SnCs2Br3Cl3 (R3m, No. 160), superlattice, 1/1 stacking by MS2 → mean electron effective mass 0.51 electron masses
orthorhombic SiS2 by r2SCAN+D3(BJ) → mean electron effective mass 0.87 electron masses